DFT results

Calculations on TiW (space group P21/m) with GGA-PBEsol yield a lowest optical phonon frequency at Γ (imaginary shown as negative) of 130.6 cm⁻¹.

With GFN1-xTB (tight binding), we obtain for AlB3N3P (space group Cm) a lowest optical phonon frequency at Γ (imaginary shown as negative) of 46.69 cm⁻¹.

Calculations on Hf5Al2C3 (space group R-3m) with PET-OMAD-S (machine-learned potential) yield a lowest optical phonon frequency at Γ (imaginary shown as negative) of 45.02 cm⁻¹.

With CHGNet 0.3.0 (machine-learned potential), we obtain for MgCdCu4O6 (space group Cm) a lowest optical phonon frequency at Γ (imaginary shown as negative) of 58.33 cm⁻¹.

As measured, unstrained BN (zincblende, F-43m) has an electronic permittivity of 4.5. Calculations on BN (space group F-43m) ((001) biaxial strain, ε = -2%) with GGA-PBE yield a lowest optical phonon frequency at Γ (imaginary shown as negative) of 1056 cm⁻¹ and a mean high-frequency relative permittivity of 4.580.

Calculations on Sc2AlN3 (space group I4/mmm) ((110) biaxial strain, ε = +2.4%) with PET-OMat-S+D3(BJ) (machine-learned potential) yield a lowest optical phonon frequency at Γ (imaginary shown as negative) of -133.4 cm⁻¹.

Calculations on HfO2 (space group P4_2/nmc) ((001) biaxial strain, ε = +3%) with GGA-PBEsol (remark: doubtful) yield a lowest optical phonon frequency at Γ (imaginary shown as negative) of -76.21 cm⁻¹.

With PBEsol+D3, we obtain for a sheet of SrPbPBr a lowest optical phonon frequency at Γ (imaginary shown as negative) of 57.24 cm⁻¹.